formula & symmetry & system & theory & volume [Å³ per atom] \\
\hline
PtCo4Ni3 & Pmm2 & +2% biaxial strain in the (010) plane & EAM (force field) & 11.5 \\
tetragonal AlGaCo4Ti2 & P4/mmm & P4/mmm site ordering, fraction of unlike pairs = 100% & PET-OMat-S (machine-learned potential) & 12.3 \\